DFT results

compound & symmetry & system & method & remark & result \\
\hline
lone aluminum adatom on otherwise adsorbate-free β-Si₃N₄(0001) & - & - & r2SCAN+rVV10 & it lies within the top layers, so is no ordinary adatom; the surface is metastable, as it has a lower form & nearest-neighbour distance to N at the preferred adsorption site 1.87 Å; perpendicular height over the clean surface's highest atom, in the most favorable site -0.26 Å; q_Bader at the most stable adsorption site 2.46 e; absolute Hirshfeld spin moment of the adatom at its most stable site 0.09 μB \\
amorphous In-Ga-Zn oxide (In:Ga:Zn = 1:1:4) & - & Ga atom (bonded to 4 O; 2.94 Å from the defect) at an O vacancy (charge +2; the missing O was bonded to 1 Ga and 2 Zn; nearest metals Zn at 2.1 Å, Zn at 2.3 Å, Ga at 2.9 Å, Zn at 3.1 Å and Zn at 3.2 Å) & LAK on r2SCAN geometries & such values missed their lab check; a learned potential made the glass & nuclear quadrupole coupling constant C_Q of ⁷¹Ga 28.1 MHz \\
beta-Ga2O3 & C2/m & W on Ga's site, charge +1, spin 1, on the Ga site with 6 O at a mean 2.00 Å, about C1 symmetry, nucleus: O with 2 Ga at 1.84 to 1.95 Å and 1 W at 2.04 Å, 2.04 Å from the atom with the most spin & PBEsol on HSE06 geometries & - & isotropic ¹⁷O HFCC -2.97 MHz; anisotropic ¹⁷O hyperfine coupling constant b (A∥ = a + 2b) -3.81 MHz; ¹⁷O quadrupole coupling constant 4.57 MHz; integrated spin magnetization in the atom's Voronoi volume 0.111 electrons \\
monoclinic HfO₂, space group P21/c, doped with holmium (12.5% of cation sites) and containing 3.12% compensating oxygen vacancies & - & fully relaxed, single Hf₂₈Ho₄O₆₂ SQS & DFT (LDA) & not checked against measurements & average high-frequency dielectric constant ε∞ 4.85 \\
AlAs & F-43m & in shear on (001) along [100], other stresses relaxed & DFT-r2SCAN & - & volume strain εV under 21% applied shear strain 0.0 %; volume strain εV under 24.5% applied shear strain -0.3 %; volume strain εV under 28% applied shear strain -0.8 %; volume strain εV under 31.5% applied shear strain -1.5 %; volume strain εV under 35% applied shear strain -2.4 %; volume strain εV under 38.5% applied shear strain -12.8 % \\
PbTiO₃ (perovskite) & - & (110) film at -2% biaxial strain, space group Pm, pseudocubic axes a ≤ b, single domain at 0 K and fixed strain & r2SCAN+rVV10 with PBEsol's Born charges and ε∞ & this method missed its lab check; the cell is polar, so this may be a frozen ferroelectric's response & effective dielectric constant perpendicular to the film plane over a ±1 MV/cm field range 67.7; induced OOP polarization at 1 MV/cm (dielectrically stiffer sense) 4.96 μC cm⁻²; stored energy density U (E = 1 MV/cm, out of plane, stiffer polarity) 2.37 J/cm³ \\
diamond cubic Si & Fd-3m & In on Si's site next to Pt on Si's site, charge 0, spin 1/2, about Cs symmetry, nucleus: Pt with 3 Si at 2.32 to 2.34 Å and 1 In at 2.63 Å, part of the defect, 2.34 Å from the atom with the most spin & DD-PBE0 on HSE06 geometries & transition-metal guests' couplings missed their lab check; the orbital term is left out, and may be large & anisotropic ¹⁹⁵Pt hyperfine coupling constant b (A∥ = a + 2b) 231 MHz \\
a-Al₂O₃ with OH (reconstructed), OH → F at 5.4 nm⁻² & - & recoil ejection of AlF from the surface, AlF launched outward along the surface normal with 12.31 eV, all its atoms at one velocity, 2 Al-O and 2 Al-F surface bonds, Al 1.39 Å below the highest atom, 1.11 nm² cell at 0 K, single run, the outgoing fragment being the kicked atoms with any ligands still hanging on, minus any that broke away & r2SCAN molecular dynamics & a learned potential made the glass & spin moment integrated in the departing fragment's atomic spheres at 7.52 fs 0.00 μB; spin moment integrated in the departing fragment's atomic spheres at 15.11 fs 0.00 μB; spin moment integrated in the departing fragment's atomic spheres at 24 fs 0.00 μB; spin moment integrated in the departing fragment's atomic spheres at 35.63 fs 0.00 μB; spin moment integrated in the departing fragment's atomic spheres at 51.49 fs 0.00 μB; spin moment integrated in the departing fragment's atomic spheres at 73.99 fs 0.00 μB \\